First-principles data

compound; symmetry; case; method; remark; result
ScAlTeO6; P-31c, No. 163; free carriers (electrons); HSE06+SOC; -; "thermoelectric power (TEP) at 600 K with doping of 1e+18 per cubic centimetre -703 μV/K; thermoelectric power (TEP) at 600 K with doping of 1e+19 per cubic centimetre -505 μV/K; thermoelectric power (TEP) at 600 K with doping of 1e+20 per cubic centimetre -309 μV/K; thermoelectric power (TEP) at 600 K with doping of 1e+21 per cubic centimetre -133 μV/K"
BaZn(CO3)2; R-3; electrons; r²SCAN+SOC; -; "thermoelectric power (TEP) at 600 K with doping of 1e+18 per cubic centimetre -562 μV/K; thermoelectric power (TEP) at 600 K with doping of 1e+19 per cubic centimetre -365 μV/K; thermoelectric power (TEP) at 600 K with doping of 1e+20 per cubic centimetre -179 μV/K; thermoelectric power (TEP) at 600 K with doping of 1e+21 per cubic centimetre -54 μV/K"
Sr5As4; Cmce, No. 64; free carriers (electrons); HSE06+SOC; -; "thermoelectric power (TEP) at 600 K with doping of 1e+18 per cubic centimetre -731 μV/K; thermoelectric power (TEP) at 600 K with doping of 1e+19 per cubic centimetre -533 μV/K; thermoelectric power (TEP) at 600 K with doping of 1e+20 per cubic centimetre -336 μV/K; thermoelectric power (TEP) at 600 K with doping of 1e+21 per cubic centimetre -142 μV/K"
YPSe4; P-1, No. 2; free carriers (electrons); HSE06+SOC; -; "thermoelectric power (TEP) at 600 K with doping of 1e+18 per cubic centimetre -615 μV/K; thermoelectric power (TEP) at 600 K with doping of 1e+19 per cubic centimetre -417 μV/K; thermoelectric power (TEP) at 600 K with doping of 1e+20 per cubic centimetre -225 μV/K; thermoelectric power (TEP) at 600 K with doping of 1e+21 per cubic centimetre -74 μV/K"
Bi2MgSe4; R-3m, No. 166; free carriers (electrons); r²SCAN+SOC; The undoped crystal's own electrons and holes change the coefficient by 10 μV/K or more up to 10¹⁸ per cm³ at 600 K and up to 10¹⁹ at 900 K, and the second set's often at heavier doping and lower temperature too. Those values hang on the gap, and on giving electrons and holes the same relaxation time. r2SCAN usually makes a gap too narrow. HSE06 gives these bands a gap of 0.51 eV; "thermoelectric power (TEP) at 600 K with doping of 1e+18 per cubic centimetre -345 μV/K; thermoelectric power (TEP) at 600 K with doping of 1e+19 per cubic centimetre -210 μV/K; thermoelectric power (TEP) at 600 K with doping of 1e+20 per cubic centimetre -77 μV/K"
C4H9NaO7; P-1, No. 2; free carriers (electrons); r²SCAN+SOC; -; "thermoelectric power (TEP) at 600 K with doping of 1e+18 per cubic centimetre -712 μV/K; thermoelectric power (TEP) at 600 K with doping of 1e+19 per cubic centimetre -513 μV/K; thermoelectric power (TEP) at 600 K with doping of 1e+20 per cubic centimetre -314 μV/K; thermoelectric power (TEP) at 600 K with doping of 1e+21 per cubic centimetre -113 μV/K"
Ag3SbSe2S2; C2, No. 5; holes; HSE06+SOC; -; "thermoelectric power (TEP) at 600 K with doping of 1e+18 per cubic centimetre 589 μV/K; thermoelectric power (TEP) at 600 K with doping of 1e+19 per cubic centimetre 394 μV/K; thermoelectric power (TEP) at 600 K with doping of 1e+20 per cubic centimetre 225 μV/K; thermoelectric power (TEP) at 600 K with doping of 1e+21 per cubic centimetre 119 μV/K"
cadmium pyrovanadate (Cd2V2O7); C2/m, No. 12; holes; HSE06+SOC; -; "thermoelectric power (TEP) at 600 K with doping of 1e+18 per cubic centimetre 744 μV/K; thermoelectric power (TEP) at 600 K with doping of 1e+19 per cubic centimetre 546 μV/K; thermoelectric power (TEP) at 600 K with doping of 1e+20 per cubic centimetre 350 μV/K; thermoelectric power (TEP) at 600 K with doping of 1e+21 per cubic centimetre 172 μV/K"
La2Ti3O9; C2/m, No. 12; free carriers (electrons); r²SCAN+SOC; -; "thermoelectric power (TEP) at 600 K with doping of 1e+18 per cubic centimetre -642 μV/K; thermoelectric power (TEP) at 600 K with doping of 1e+19 per cubic centimetre -444 μV/K; thermoelectric power (TEP) at 600 K with doping of 1e+20 per cubic centimetre -250 μV/K; thermoelectric power (TEP) at 600 K with doping of 1e+21 per cubic centimetre -76 μV/K"
GaF2; C2/c, No. 15; free carriers (electrons); r²SCAN+SOC; -; "thermoelectric power (TEP) at 600 K with doping of 1e+18 per cubic centimetre -512 μV/K; thermoelectric power (TEP) at 600 K with doping of 1e+19 per cubic centimetre -316 μV/K; thermoelectric power (TEP) at 600 K with doping of 1e+20 per cubic centimetre -138 μV/K"
Rb2S2; P-62m; holes; HSE06+SOC; -; "thermoelectric power (TEP) at 600 K with doping of 1e+18 per cubic centimetre 818 μV/K; thermoelectric power (TEP) at 600 K with doping of 1e+19 per cubic centimetre 620 μV/K; thermoelectric power (TEP) at 600 K with doping of 1e+20 per cubic centimetre 422 μV/K; thermoelectric power (TEP) at 600 K with doping of 1e+21 per cubic centimetre 228 μV/K"
TeSe; P1, No. 1; holes; r²SCAN+SOC; The undoped crystal's own electrons and holes change the coefficient by 10 μV/K or more up to 10¹⁸ per cm³ at 600 K and up to 10¹⁹ at 900 K, and the second set's often at heavier doping and lower temperature too. Those values hang on the gap, and on giving electrons and holes the same relaxation time. r2SCAN usually makes a gap too narrow. HSE06 gives these bands a gap of 0.86 eV; "thermoelectric power (TEP) at 600 K with doping of 1e+18 per cubic centimetre 569 μV/K; thermoelectric power (TEP) at 600 K with doping of 1e+19 per cubic centimetre 413 μV/K; thermoelectric power (TEP) at 600 K with doping of 1e+20 per cubic centimetre 237 μV/K; thermoelectric power (TEP) at 600 K with doping of 1e+21 per cubic centimetre 89 μV/K"
aluminum thiophosphate (AlPS4); I222, No. 23; free carriers (electrons); HSE06+SOC; -; "thermoelectric power (TEP) at 600 K with doping of 1e+18 per cubic centimetre -605 μV/K; thermoelectric power (TEP) at 600 K with doping of 1e+19 per cubic centimetre -408 μV/K; thermoelectric power (TEP) at 600 K with doping of 1e+20 per cubic centimetre -216 μV/K; thermoelectric power (TEP) at 600 K with doping of 1e+21 per cubic centimetre -76 μV/K"
BaDy2PdO5; P4/mbm, No. 127; free carriers (electrons); HSE06; -; "thermoelectric power (TEP) at 600 K with doping of 1e+18 per cubic centimetre -784 μV/K; thermoelectric power (TEP) at 600 K with doping of 1e+19 per cubic centimetre -586 μV/K; thermoelectric power (TEP) at 600 K with doping of 1e+20 per cubic centimetre -387 μV/K; thermoelectric power (TEP) at 600 K with doping of 1e+21 per cubic centimetre -190 μV/K"
CsSn2Cl5; I4/mcm; holes; r²SCAN+SOC; -; "thermoelectric power (TEP) at 600 K with doping of 1e+18 per cubic centimetre 756 μV/K; thermoelectric power (TEP) at 600 K with doping of 1e+19 per cubic centimetre 557 μV/K; thermoelectric power (TEP) at 600 K with doping of 1e+20 per cubic centimetre 359 μV/K; thermoelectric power (TEP) at 600 K with doping of 1e+21 per cubic centimetre 164 μV/K"
CuCd2GaS4; Cm, No. 8; holes; r²SCAN+SOC; The undoped crystal's own electrons and holes change the coefficient by 10 μV/K or more up to 10¹⁸ per cm³ at 300 K, up to 10¹⁹ at 600 K and up to 10²⁰ at 900 K, and the second set's often at heavier doping and lower temperature too. Those values, of which some even have their sign reversed, hang on the gap, and on giving electrons and holes the same relaxation time. r2SCAN usually makes a gap too narrow. HSE06 gives these bands a gap of 1.13 eV; "thermoelectric power (TEP) at 600 K with doping of 1e+18 per cubic centimetre -137 μV/K; thermoelectric power (TEP) at 600 K with doping of 1e+19 per cubic centimetre 220 μV/K; thermoelectric power (TEP) at 600 K with doping of 1e+20 per cubic centimetre 276 μV/K; thermoelectric power (TEP) at 600 K with doping of 1e+21 per cubic centimetre 108 μV/K"
Al2SiTe; I-42d; holes; HSE06+SOC; -; "thermoelectric power (TEP) at 600 K with doping of 1e+18 per cubic centimetre 590 μV/K; thermoelectric power (TEP) at 600 K with doping of 1e+19 per cubic centimetre 395 μV/K; thermoelectric power (TEP) at 600 K with doping of 1e+20 per cubic centimetre 220 μV/K; thermoelectric power (TEP) at 600 K with doping of 1e+21 per cubic centimetre 90 μV/K"
C10H12O14Y2; P-1, No. 2; holes; HSE06+SOC; The holes are so heavy that they may hop rather than move in bands, which the calculation assumes; "thermoelectric power (TEP) at 600 K with doping of 1e+18 per cubic centimetre 724 μV/K; thermoelectric power (TEP) at 600 K with doping of 1e+19 per cubic centimetre 525 μV/K; thermoelectric power (TEP) at 600 K with doping of 1e+20 per cubic centimetre 326 μV/K; thermoelectric power (TEP) at 600 K with doping of 1e+21 per cubic centimetre 122 μV/K"
GaAl2Sb3; Cc, No. 9; holes; HSE06+SOC; -; "thermoelectric power (TEP) at 600 K with doping of 1e+18 per cubic centimetre 513 μV/K; thermoelectric power (TEP) at 600 K with doping of 1e+19 per cubic centimetre 317 μV/K; thermoelectric power (TEP) at 600 K with doping of 1e+20 per cubic centimetre 144 μV/K; thermoelectric power (TEP) at 600 K with doping of 1e+21 per cubic centimetre 53 μV/K"
CdZnSeS; P3m1, No. 156; holes; r²SCAN+SOC; -; "thermoelectric power (TEP) at 600 K with doping of 1e+18 per cubic centimetre 616 μV/K; thermoelectric power (TEP) at 600 K with doping of 1e+19 per cubic centimetre 420 μV/K; thermoelectric power (TEP) at 600 K with doping of 1e+20 per cubic centimetre 238 μV/K; thermoelectric power (TEP) at 600 K with doping of 1e+21 per cubic centimetre 103 μV/K"
BaSrHfSnO6; F-43m, No. 216; holes; HSE06+SOC; -; "thermoelectric power (TEP) at 600 K with doping of 1e+18 per cubic centimetre 802 μV/K; thermoelectric power (TEP) at 600 K with doping of 1e+19 per cubic centimetre 604 μV/K; thermoelectric power (TEP) at 600 K with doping of 1e+20 per cubic centimetre 406 μV/K; thermoelectric power (TEP) at 600 K with doping of 1e+21 per cubic centimetre 209 μV/K"
Mo3Te2Se2S2; P3m1, No. 156; free carriers (electrons); r²SCAN+SOC; The undoped crystal's own electrons and holes change the coefficient by 10 μV/K or more up to 10²⁰ per cm³ at 300 K, up to 10²⁰ at 600 K and up to 10²⁰ at 900 K, and the second set's often at heavier doping and lower temperature too. Those values, of which some even have their sign reversed, hang on the overlap, and on giving electrons and holes the same relaxation time. r2SCAN can close a real gap. HSE06 gives these bands no gap; "thermoelectric power (TEP) at 600 K with doping of 1e+18 per cubic centimetre 10 μV/K; thermoelectric power (TEP) at 600 K with doping of 1e+19 per cubic centimetre 8 μV/K; thermoelectric power (TEP) at 600 K with doping of 1e+20 per cubic centimetre -14 μV/K; thermoelectric power (TEP) at 600 K with doping of 1e+21 per cubic centimetre -22 μV/K"
Sr3Al2Sn2; Immm, No. 71; free carriers (electrons); r²SCAN+SOC; The undoped crystal's own electrons and holes change the coefficient by 10 μV/K or more up to 10²¹ per cm³ at 300 K, up to 10²¹ at 600 K and up to 10²¹ at 900 K, and the second set's often at heavier doping and lower temperature too. Those values hang on the overlap, and on giving electrons and holes the same relaxation time. r2SCAN can close a real gap. HSE06 gives these bands no gap; "thermoelectric power (TEP) at 600 K with doping of 1e+18 per cubic centimetre -6 μV/K; thermoelectric power (TEP) at 600 K with doping of 1e+19 per cubic centimetre -6 μV/K; thermoelectric power (TEP) at 600 K with doping of 1e+20 per cubic centimetre -5 μV/K; thermoelectric power (TEP) at 600 K with doping of 1e+21 per cubic centimetre -3 μV/K"
SrBiO2(NO3); Cm, No. 8; holes; HSE06+SOC; -; "thermoelectric power (TEP) at 600 K with doping of 1e+18 per cubic centimetre 684 μV/K; thermoelectric power (TEP) at 600 K with doping of 1e+19 per cubic centimetre 486 μV/K; thermoelectric power (TEP) at 600 K with doping of 1e+20 per cubic centimetre 290 μV/K; thermoelectric power (TEP) at 600 K with doping of 1e+21 per cubic centimetre 115 μV/K"